Calculated properties

compound & symmetry & theory & remark & result \\
\hline
tetragonal ordered LiMg0.5Cd0.5Sb & P-4m2 & PBEsol & doubtful & ⟨ε∞⟩ 11.87; orientation-averaged phonon thermal conductivity at 300 K 3.536 W/(m·K); κL perpendicular to c at 300 K 3.748 W/(m·K); lattice thermal conductivity κL along c at 300 K 3.110 W/(m·K); lattice thermal conductivity (κxx + κyy + κzz)/3 at 300 K with one isotope per element 3.586 W/(m·K); direction-averaged n(0) 3.446 \\
monoclinic ordered Sc0.5In0.25Al0.25N & Pm & G0W0+BSE & - & index of refraction at 589 nm (excitons included) 2.610 \\
In3GaNAs3 & R3m & PBEsol & without LO-TO splitting & highest optical phonon frequency at Γ 499 cm-1 \\
BeCaSSe & P3m1 & MACE-MPA-0 (machine-learned potential) & - & lowest zone-centre optic mode frequency (negative when imaginary) 68.52 cm-1 \\